With RPBE, we obtain for Ni substituting for Si at the asymmetric 104° grain boundary (2 -3 5)/(-1 0 -1) in MnP-type NiSi (3.16 antisite defects per nm², lowest-energy structure found) (remark: not checked against measurements; a lower structure may exist) a mean energy of segregation per antisite defect from a substitutional lattice site in bulk NiSi (negative if exothermic) of -1.47 eV.